Computed values

* H_i near the SiO₂/GaN(11̄00) interface, 0.9 Å inside a-SiO₂ from interface 2, coordinated by 1 O (q = +1) or 1 Si (q = -1): r2SCAN (remark: one site in one model; one charge is only metastable; its depth differs with its charge; the same calculation in HSE06 missed its lab check) ε(+1/-1) − E_VBM, GaN 2.46 eV
* gallium vacancy near the heterointerface of pseudomorphic Al₀.₂₅Ga₀.₇₅N grown on GaN(0001), 4.2 Å into GaN from interface 2, N-face GaN (0001̄) / Al₀.₂₅Ga₀.₇₅N, 4-fold N coordination: TASK (remark: one site in one model; a metastable level in HSE06; a broken-symmetry spin state; the same calculation in HSE06 missed its lab check) ε(+1/0) − E_VBM, GaN 0.07 eV